Computed values

According to HSE06, CoMnO3 in C2/m, no. 12 has a HSE06 band gap of 0.68 eV.
According to HSE06, Ba3Ir2O9 in R-3m has a HSE06 band gap of 1.97 eV.
At the HSE06 level, Cu2CoAlS4 in P-4m2, no. 115 shows a HSE06 band gap of 0.00 eV.
According to HSE06, PdCrCl6 in C2, no. 5 has a HSE06 band gap of 1.60 eV.
According to HSE06, CoGe(BO3)2 in R-3, no. 148 has a HSE06 band gap of 4.96 eV.
According to HSE06, Cs3Mn2F9 in C2, no. 5 has a HSE06 band gap of 3.43 eV.
According to HSE06, MnHfO3 in R3c, no. 161 has a HSE06 band gap of 4.62 eV.
At the HSE06 level, CsFeVSe4 in I-4 shows a HSE06 band gap of 1.45 eV.
At the HSE06 level, zinc-blende cobalt(II) oxide shows a HSE06 band gap of 2.37 eV.
At the HSE06 level, RbScCl3 in Imma shows a HSE06 band gap of 0.70 eV.
At the HSE06 level, Ba2NiTaO6 in R-3m, no. 166 shows a HSE06 band gap of 3.16 eV.
At the HSE06 level, NaLa3Fe2O9 in P3c1 shows a HSE06 band gap of 0.90 eV.